- thermal ALD of Ru on Ru(10-11) from Ru(tmm)(CO)3, then H2, doses: 10 Pa for 2 s then 100 Pa for 10 s, with 5 s purges, tmm: trimethylenemethane: a mean-field microkinetic model on r2SCAN+rVV10//rev-vdW-DF2 (worse than guessing on published processes) (remark: this model missed its lab check; the model has no sink for the precursor's carbon, so any that stays limits growth; self-limited growth, with solid C favoured) net GPC (Ru, 300 °C) 0.28 atoms/nm², net GPC (Ru, 400 °C) 1.5 atoms/nm²